Task: estimate the DFT (r2SCAN) result for the C_i-Ti_Si associate in 4H-SiC (4H, charge +2, sites Si[4 C, 1.88–1.89 Å] and C[4 Si, 1.89 Å]) (remark: such values missed their lab check).
Answer: initial-state ΔBE(C 1s) vs. defect-free crystal (single atom at r = 1.1 Å from defect center) 2.78 eV, initial-state ΔBE(C 1s) vs. defect-free crystal (single atom at r = 1.9 Å from defect center) 2.57 eV, initial-state C 1s core-level shift (CLS) in binding energy vs. pristine bulk, mean over 2 atoms 2.1 Å from the defect centre 0.54 eV, initial-state ΔBE(C 1s) vs. defect-free crystal (single atom at r = 2.5 Å from defect center) 0.58 eV, initial-state C 1s core-level binding energy shift relative to the pristine crystal, averaged over 2 atoms at 3.3 Å from the defect center (lower value of 2 inequivalent site types at that distance) 0.81 eV and initial-state C 1s core-level shift (CLS, binding-energy scale) from pristine bulk for one atom in the shell 3.3 Å from the defect center, higher in value of the shell's 2 site classes 1.79 eV